First-principles data

Cd4S2SeTe in C2 | PET-MAD-S 1.6+D3(BJ) (machine-learned potential) | S-wave velocity of the polycrystalline material: 1.642 km s⁻¹ | elastic-constant Debye temperature TD: 181.7 K